B4 Ir2 Rh3 Sr2 (Fmmm, No. 69)
functional: r²SCAN
elastic constant (C11): 374 GPa
elastic constant (C12): 87.9 GPa
elastic constant (C13): 95.8 GPa
elastic constant (C22): 243 GPa
elastic constant (C23): 115 GPa
elastic constant (C33): 367 GPa

F10 Fr4 Mn3 (I4/mmm, No. 139)
functional: r2SCAN+U
nearest neighbours (Mn–F): 2.08 Å
nearest neighbours (Fr–F): 3.10 Å

CuTa2Se6 (C2/m)
functional: r2SCAN+rVV10
mean Bader charge (Cu): 0.42 e
mean Bader charge (Ta): 1.81 e
mean Bader charge (Se): -0.67 e

Ag1 Ba2 Bi1 (Fm-3m, No. 225)
functional: r2SCAN+rVV10
nearest neighbours (Ba–Ag): 3.61 Å
nearest neighbours (Ba–Bi): 3.61 Å

AlAsS4 (I222)
functional: r2SCAN+rVV10
electrons per atom (filled shells, Al 3p): 1.6
electrons per atom (filled shells, As 4s): 1.4
band centre from the valence band top (filled shells, As 4s): -12.57 eV
electrons per atom (filled shells, As 4p): 2.7
electrons per atom (filled shells, S 3p): 4.5
band centre from the valence band top (filled shells, S 3p): -2.18 eV

Y8C3NSe4 (R-3m)
functional: r²SCAN
resistivity times mean free path along worst axis: 44.6 ×10⁻¹⁶ Ω m²

Li2 Mg1 S4 U1 (P2/m, No. 10)
functional: r²SCAN
net moment: 0.25 μB per atom

As2 Na1 Pd2 Rb3 (Pm, No. 6)
functional: r2SCAN+rVV10
net moment: 0.06 μB per atom